Computed values

Compound  Space group  Functional  Result
C10H11AuIN3  P-1  r2SCAN+rVV10 shifted to the HSE06 gap  direct absorption edge (α = 1 μm⁻¹) 3.30 eV; theoretical excess of the optical onset over the energy gap 0.00 eV; direct absorption edge (α = 10 μm⁻¹) 3.32 eV; direct optical absorption coefficient α at λ = 589 nm 0.00 per μm; photovoltaic efficiency limit of a 0.5 μm film from direct optical transitions 2.3 %
AgMn(SeO4)2  C2/m  DFT (r2SCAN)  V_zz at the Ag nucleus -5.09 ×10²¹ V/m²; η_Q(Ag) 0.33; V_zz at the Mn nucleus 5.48 ×10²¹ V/m²; η_Q(Mn) 0.13; Mn quadrupolar coupling constant C_Q (absolute value) 43.7 MHz; highest-frequency Mn NQR line 13.1 MHz
Ti3CrMn4  P4/mmm  DFT (r2SCAN)  color coordinate L* 72; a* 3; CIELAB b* -2; C* (CIELAB color) 3
NdGeSi  Imma  DFT (r2SCAN)  B_0 77 GPa